Mn2PdZn [P4/mmm], +2.4% biaxial strain in the (001) plane, other dimensions held
functional: AM05
remark: not the ground state
net spin moment: 2.0 μB/atom

Ge2CO6 [C222], at 2.5 GPa
functional: HSE06@PBE
calculated VBM–CBM gap: 5.3 eV